{"formula": "1T-HfTe2", "case": "Hf-site Cd, site fraction 1/9", "xc": "optPBE-vdW", "average DOS within approximately ±0.4 eV of the Fermi level [states/eV per atom]": 0.316}
{"formula": "ZrCu4Al8", "sg": "Immm, no. 71", "case": "neutral Al vacancy (12-fold site), simulation box of 26 atoms", "xc": "HISS", "average DOS within approximately ±0.4 eV of the Fermi level [states/eV per atom]": 0.215}
{"formula": "Rb2NbF6", "sg": "P-3m1, no. 164", "xc": "HSEsol", "average DOS within approximately ±0.4 eV of the Fermi level [states/eV per atom]": 0.253}
{"formula": "HfZrCS", "sg": "R3m, no. 160", "case": "neutral C vacancy, simulation box of 28 atoms", "xc": "r2SCAN+SOC", "average DOS within approximately ±0.4 eV of the Fermi level [states/eV per atom]": 0.314}
{"formula": "Ca3Ni6Cu2Al", "sg": "C2/m, no. 12", "case": "neutral Cu vacancy, simulation box of 36 atoms", "xc": "LDA", "average DOS within approximately ±0.4 eV of the Fermi level [states/eV per atom]": 0.671}
{"formula": "La4O", "sg": "R-3m", "xc": "SOGGA", "average DOS within approximately ±0.4 eV of the Fermi level [states/eV per atom]": 1.038}
{"formula": "Mg14YMn", "sg": "P-6m2, no. 187", "case": "neutral Mn on the Mg site (next to 12 Mg), simulation box of 32 atoms", "xc": "AM05", "average DOS within approximately ±0.4 eV of the Fermi level [states/eV per atom]": 0.616, "spin polarization near EF [%]": -20.80, "total magnetic moment per cell [μB]": 12.14, "largest local magnetic moment (spin contribution) [μB]": 3.823}
{"formula": "V13Cr3", "sg": "Amm2", "case": "neutral V vacancy (site 5 of 7), 32-atom cell", "xc": "HSE12s", "average DOS within approximately ±0.4 eV of the Fermi level [states/eV per atom]": 0.964}
{"formula": "enargite-type Cu3SbS4", "case": "S-site I (site 3 of 3), site fraction 1/16", "xc": "HSE06", "average DOS within approximately ±0.4 eV of the Fermi level [states/eV per atom]": 0.104}
{"formula": "B20 NiSi", "case": "Si-site Be, Be doping level: 25%", "xc": "SCAN", "average DOS within approximately ±0.4 eV of the Fermi level [states/eV per atom]": 0.299}
{"formula": "Ni6CuIn5", "sg": "P-6m2", "case": "Cd substituting for In (site 2 of 4), 1 in 15", "xc": "BEEF-vdW", "average DOS within approximately ±0.4 eV of the Fermi level [states/eV per atom]": 0.632}
{"formula": "Ta2W5Mo", "sg": "Pbam", "xc": "rev-vdW-DF2", "average DOS within approximately ±0.4 eV of the Fermi level [states/eV per atom]": 0.428}
{"formula": "Y2Pd3CuGa4", "sg": "P-4m2, no. 115", "case": "neutral Pd vacancy (4-fold site), simulation box of 30 atoms", "xc": "r²SCAN", "average DOS within approximately ±0.4 eV of the Fermi level [states/eV per atom]": 0.485}
{"formula": "Ni6In2N", "sg": "Fm-3m, no. 225", "case": "neutral In vacancy, simulation box of 36 atoms", "xc": "HSEsol", "remark": "doubtful: the average over energy may be far from the value at the Fermi level itself, and can even change the other way", "average DOS within approximately ±0.4 eV of the Fermi level [states/eV per atom]": 0.388}
{"formula": "Ta3S2", "sg": "I4/mmm, no. 139", "xc": "LDA", "average DOS within approximately ±0.4 eV of the Fermi level [states/eV per atom]": 0.515}
{"formula": "Ti2Rh2CoCuAl2", "sg": "P-4m2, no. 115", "case": "Al-site Ga, site fraction 1/8", "xc": "PBEsol", "average DOS within approximately ±0.4 eV of the Fermi level [states/eV per atom]": 0.633, "spin polarization near EF [%]": 15.77, "total magnetic moment per cell [μB]": 4.777, "largest local magnetic moment (spin contribution) [μB]": 0.978}